WMnFeGa (P-43m) was studied in TPSS, where its theoretical E$_{g}$ equals 0.0 eV.

Within r²SCAN, In$_{2}$Ge$_{2}$Te$_{7}$ (Fd$\bar{3}$m, cubic) is found to have a volume of 32 Å³ per atom.

Sb₄SSeTe₄ (Cm) was studied in rVV10, where its enthalpy of formation equals -0.2 eV/atom.

Pb3SnSeTe2S (C2) was studied in PET-OMat-S (machine-learned potential), where its volume equals 32 Å³ per atom.

Within GGA-PBEsol, Pt$_{5}$Al$_{6}$ (Immm, orthorhombic) is found to have a 589 nm reflectivity of 56.99 %, a n at 589 nm of 2.350, an extinction coefficient k at 589 nm of 3.261 and an extinction coefficient k at 193 nm of 1.774.

ScPt$_{2}$Cu (P4/mmm, tetragonal) (fixed ScPt$_{2}$Hg cell) was studied in r²SCAN, where its 589 nm reflectivity equals 62.89 %, its n at 589 nm equals 3.409, its extinction coefficient k at 589 nm equals 4.160, its n at 193 nm equals 1.089 and its extinction coefficient k at 193 nm equals 1.878.

CuGaSnSe4 (Imma) was studied in r²SCAN, where its absorption edge at α = 10 μm⁻¹ equals 1.324 eV, its 589 nm reflectivity equals 31.23 %, its n at 589 nm equals 3.366, its extinction coefficient k at 589 nm equals 0.718, its n at 193 nm equals 1.764 and its extinction coefficient k at 193 nm equals 2.328.

Within HSE, Ba$_{3}$ZnAs$_{2}$O (P4/mmm, tetragonal) is found to have a theoretical E$_{g}$ of 1.1 eV.